rev-vdW-DF2 run on reaction Mo(CH2CHCH2)(Cp)* → Mo(CH2CHCH2)* + (Cp)* on Mo(111) (remark: this method missed its lab check; DFT didn't follow the whole path) finished: activation barrier relative to the adsorbed reactant = 0.95 eV
r2SCAN+rVV10//rev-vdW-DF2 run on dissociation of adsorbed CHNH into adsorbed HCN and H on Ru(0001) (remark: the same calculation in rev-vdW-DF2 missed its lab check) finished: activation barrier relative to the adsorbed reactant = 1.31 eV
RPBE//rev-vdW-DF2 run on the reaction CH4* → CH3* + H* on Ir(111) precovered with 5.8 CH3C per nm², 1.03 nm² cell (remark: the reactant is unbound in this method, so this means little) finished: activation barrier relative to the adsorbed reactant = 1.36 eV
rev-vdW-DF2 run on reaction RhCp(CO)* → Rh(Cp)* + CO* on Rh(111) (remark: this method missed its lab check) finished: activation barrier relative to the adsorbed reactant = 0.23 eV